| compound | space group | theory | interband ε2 averaged over 800–2500 nm |
|---|---|---|---|
| rhombohedral Ba2Pd6SnAs | R-3m, rhombohedral | DFT (r2SCAN) | 23 |